anatase TiO$_{2}$ (I4$_{1}$/amd), substitutional Mn on the Ti site, net spin 2 μB at charge +1 and 3 μB at charge 0 by HISS (remark: the same atoms are lower as another defect; the spin is unsure; may be a broken-symmetry spin state; such values missed their lab check) => emission width at 0 K (electron capture at charge +1) 0.62 eV
MoN (Pnma), Cl migration by the interstitial mechanism, at rest Cl takes a site of N and pushes that atom out by PBEsol on rescaled r²SCAN geometries (remark: not checked against measurements; the small cell strains the interstitial, raising its energy; the small cell strains the saddle, raising its energy; an unconverged hop may be higher; a lower path may have been missed) => migration barrier for diffusion along [010] (without zero-point energy) 5.17 eV, migration barrier for diffusion along [010] (with zero-point energy from r2SCAN) 5.16 eV
O vacancy near the a-Al$_{2}$O$_{3}$/c-In$_{2}$O$_{3}$(001) (bixbyite) interface, 4.0 Å into the amorphous Al2O3 from interface 1, at a site bonded to 3 Al by HISS (remark: one site in one model; shallow levels aren't counted; includes a wider rearrangement of the stack; a lower structure may be missing) => stable charge across the gap of bixbyite In2O3 2 e
Ge$_{4}$Se$_{3}$S (P$\bar{1}$), substitutional Pd on the Ge site, an ordered alloy, on the 2i site with 1 S + 2 Se neighbours at a mean 2.53 Å by r²SCAN+rVV10 => distance from the Pd atom to its nearest neighbour, S (charge 0) 2.44 Å, displacement of the Pd atom from the lattice site (charge 0) 1.32 Å, distance from the Pd atom to its nearest neighbour, S (charge -1) 2.47 Å, displacement of the Pd atom from the lattice site (charge -1) 1.33 Å, distance from the Pd atom to its nearest neighbour, Ge (charge -2) 2.50 Å, displacement of the Pd atom from the lattice site (charge -2) 1.03 Å